Calculated properties

* BaSrCdMoO₆ (001) (P2₁, no. 4), against: GaAs: band alignment (HSE06, as a correction to r2SCAN+rVV10) (remark: from the mean of two faces 2.3 eV apart; about 1.6 eV more on a face of like energy) Ev(GaAs) − Ev (HSE06, lowest-energy facet) 0.61 eV